* Ta5Pt3 (Cmmm): optB88-vdW average DOS within approximately ±0.2 eV of the Fermi level 0.775 states/eV per atom